{"formula": "conversion of the ring substituent C(CH)(CH3) to C(C)(CH3) in adsorbed cyclo[C(C(CH)(CH3))CHCHC(CH2)CHCH] by O*, with formation of OH*, on Ru(10-11)", "xc": "harmonic transition-state theory on r²SCAN+rVV10//rev-vdW-DF2", "remark": "the same calculation in rev-vdW-DF2 missed its lab check on barriers", "log10 k_fwd (s⁻¹ per site, unit coverages) at 200 °C": -1.1, "log10 k_fwd (s⁻¹ per site, unit coverages) at 300 °C": 1.4, "log10 k_fwd (s⁻¹ per site, unit coverages) at 400 °C": 3.2, "log10 of the reverse reaction rate per site in s⁻¹ at unit coverages and 300 °C": 3.2}
{"formula": "the reaction CHCO* → CH* + CO* on Mo(321)", "xc": "harmonic transition-state theory on r²SCAN+rVV10//rev-vdW-DF2", "remark": "the same calculation in rev-vdW-DF2 missed its lab check on barriers; the saddle has no imaginary mode on a rigid slab", "base-10 logarithm of the forward reaction rate constant in s⁻¹ at 200 °C": 4.0, "base-10 logarithm of the forward reaction rate constant in s⁻¹ at 300 °C": 5.7, "base-10 logarithm of the forward reaction rate constant in s⁻¹ at 400 °C": 6.8, "log10 of the reverse reaction rate per site in s⁻¹ at unit coverages and 300 °C": 3.6}